DFT results

| compound | space group | theory | result |
|---|---|---|---|
| Zr4IrAl | I422 | r2SCAN | Zr-4d N(EF) per eV per Zr atom 0.89; Ir-5d N(EF) per eV per Ir atom 0.36; Al-3p N(EF) per eV per Al atom 0.24 |
| antiperovskite Fe3RhN | - | r2SCAN | Fe-3d N(EF) per eV per Fe atom 0.82; Rh-4d N(EF) per eV per Rh atom 0.38; N-2p N(EF) per eV per N atom 0.10 |
| Ba2Mg2Ag | C2/c, #15 | r2SCAN | Ba-5d N(EF) per eV per Ba atom 1.33; Ag-4d N(EF) per eV per Ag atom 0.033 |
| BaY3Ru | P6_3/mmc, #194 | r2SCAN | Ba-5d N(EF) per eV per Ba atom 0.91; Y-4d N(EF) per eV per Y atom 0.73; Ru-4d N(EF) per eV per Ru atom 0.24 |
| Sc2TiCu | P4/mmm | r2SCAN | Sc-3d N(EF) per eV per Sc atom 0.93; Ti-3d N(EF) per eV per Ti atom 0.98; Cu-3d N(EF) per eV per Cu atom 0.16 |
| Ta3V2W3 | Immm, #71 | r2SCAN | Ta-5d N(EF) per eV per Ta atom 0.47; V-3d N(EF) per eV per V atom 1.16; W-5d N(EF) per eV per W atom 0.52 |
| RhIrAl2 | Fm-3m | r2SCAN | Rh-4d N(EF) per eV per Rh atom 0.49; Ir-5d N(EF) per eV per Ir atom 0.36; Al-3p N(EF) per eV per Al atom 0.11 |
| Ca2Ni3Rh | R-3m | r2SCAN | Ca-3d N(EF) per eV per Ca atom 0.097; Ni-3d N(EF) per eV per Ni atom 0.71; Rh-4d N(EF) per eV per Rh atom 0.55 |